Calculated properties

compound  space group  system  method  adsorption energy of whole H2O in r2SCAN [eV]
Ni7Si  Fm-3m  (111) surface  r²SCAN  -0.40
Mn₃B  Cmcm, no. 63  (010)-oriented surface  r²SCAN  -0.55
MnNi₂  Cmmm, no. 65  (311)-oriented surface  r²SCAN  -0.55
ThNi₂In  Pmma, no. 51  (001)-oriented surface  r²SCAN  -0.69